First-principles data

1. nickel(II) hexafluoroantimonate in P-1, No. 2: rev-vdW-DF2 formation energy per atom -2.20 eV per atom
2. CuAlAsCl in R3m, No. 160, -1.2% biaxial strain in the (0001) plane: GGA-PBEsol ε_⊥ (normal to the (0001) plane) 0.827 %
3. In2BAsSb2 in Pm: PET-MAD-S 1.6 (machine-learned potential) formation energy per atom 0.09 eV per atom
4. smithsonite (zinc carbonate): HSE06@PBE calculated E_g^dir 6.573 eV
5. Ru4GeSi3 in R3: B3PW91 calculated band gap 1.11 eV
6. ordered Sn0.25Si0.75 in P-3m1, No. 164, -1% biaxial strain in the (10-10) plane: GFN1-xTB (tight binding) (remark: without LO-TO splitting) highest Γ-point phonon frequency 470 cm^-1
7. SnHf2SiO8 in Imm2: SevenNet-l3i5 (machine-learned potential) mean atomic volume 11.5 A^3/atom
8. BeSc2P2S in P-6m2, No. 187: GGA-PBE calculated E_g^dir 1.123 eV
9. Fe2CoNi in Cm, No. 8, at 2.5 GPa: LDA net magnetic moment μ 1.82 μB per atom
10. FeNiB2 in Pmn2_1, No. 31, +1% biaxial strain in the (001) plane: PET-OMAD-S (machine-learned potential) elastic strain energy 2.226 meV per atom, avg. in-plane stress (+ = tension) 4.563 GPa
11. YInN2 in R-3m, No. 166: mBJ calculated band gap 2.54 eV
12. ordered W0.5Mo0.5STe, 2D form, +2% biaxial strain in its plane: GGA-PBEsol CBM effective mass 0.42 m_e
13. wurtzite-derived zinc silicon nitride: GGA-PBEsol static ε_r 9.6
14. magnesium metastannate in R32, No. 155: MACE-MPA-0+D3(BJ) (machine-learned potential) mean atomic volume 11.4 A^3/atom
15. MoGeSi in P2_1/m, No. 11, +3% uniaxial strain along [100]: GGA-PBEsol electronic DOS in a window of about ±0.4 eV centered on the Fermi energy 0.155 states/eV per atom
16. Sc3AlN4 in Pm-3m: PET-OMAD-S (machine-learned potential) bulk modulus B 214 GPa